Simulation summary

We ran HSE on LaCu2Pt3 (Cmmm) and found that its calculated band gap is 0.0 eV.

When Cr4Se5S3 (Cm) is calculated with rVV10+U (remark: doubtful: a missing or small moment may come from starting with too little spin, or none), the calculated band gap is 0.3 eV.